Mg4Zn3 [R-3], neutral vacancy on the Zn sublattice, supercell size: 28 atoms | LDA | mean density of states in a window of roughly ±0.4 eV centred on EF 0.300 states/eV per atom
HfFePtAl [F-43m], In atom occupying an Al lattice site, substituted fraction x = 1/8 | r²SCAN | mean density of states in a window of roughly ±0.4 eV centred on EF 0.588 states/eV per atom | spin polarization near the Fermi level -1.99 % | total spin magnetic moment of the cell 8.33 μ_B | highest spin moment of any atom 1.487 μ_B
Sr4Ca6PdIr3 [P1] | HSE06 | mean density of states in a window of roughly ±0.4 eV centred on EF 0.397 states/eV per atom
NiCuAl3 [R3m], neutral Cu-on-Ni antisite, supercell size: 35 atoms | HISS | mean density of states in a window of roughly ±0.4 eV centred on EF 0.251 states/eV per atom
Zr6TiBi2 [P31m] | SCAN+rVV10 | mean density of states in a window of roughly ±0.4 eV centred on EF 0.772 states/eV per atom
Ta5As2P3 [P-6m2], S atom occupying a P lattice site (site 2 of 2), substituted fraction x = 1/9 | PBEsol | mean density of states in a window of roughly ±0.4 eV centred on EF 0.180 states/eV per atom
Ti8C4O3 [C2/m], Si atom occupying a C lattice site (site 3 of 3), substituted fraction x = 1/8 | r²SCAN | mean density of states in a window of roughly ±0.4 eV centred on EF 0.433 states/eV per atom
Ga6NAs4Sb [Cm], neutral vacancy on the As sublattice (site 2 of 4), supercell size: 36 atoms | r²SCAN+D3(BJ) | mean density of states in a window of roughly ±0.4 eV centred on EF 0.108 states/eV per atom
Cu2Si [P-62m] | OFR2 | mean density of states in a window of roughly ±0.4 eV centred on EF 0.264 states/eV per atom
Au7Cu2 [P-31m], Zn atom occupying an Au lattice site (next to 6 Au and 6 Cu), substituted fraction x = 1/21 | HSE06 | mean density of states in a window of roughly ±0.4 eV centred on EF 0.252 states/eV per atom
Mn2Fe3 [P4/mmm] | PBEsol (remark: doubtful: the cells may be in different spin or electronic states, so their differences needn't come from the stated change) | mean density of states in a window of roughly ±0.4 eV centred on EF 1.223 states/eV per atom | spin polarization near the Fermi level 19.10 % | highest spin moment of any atom 1.457 μ_B
PdAu3Cu2In3 [P-62m], neutral In vacancy, 27-atom cell | PBEsol | mean density of states in a window of roughly ±0.4 eV centred on EF 0.325 states/eV per atom
Pd8AgZn2 [C2/m] | r²SCAN+SOC | mean density of states in a window of roughly ±0.4 eV centred on EF 0.732 states/eV per atom
ZrTi2Pt4Si4 [Imm2] | HSE06 | mean density of states in a window of roughly ±0.4 eV centred on EF 0.214 states/eV per atom | excess enthalpy over a mechanical mixture of Immm Zr3Pt4Si4 and Immm Ti3Pt4Si4 25.77 meV/atom
CuGe4 [P3121] | HSE06 | mean density of states in a window of roughly ±0.4 eV centred on EF 0.354 states/eV per atom
Ba3ZrRu2O9 [P6_3/mmc], Mo atom occupying a Ru lattice site, substituted fraction x = 1/4 | PBEsol+U | mean density of states in a window of roughly ±0.4 eV centred on EF 0.357 states/eV per atom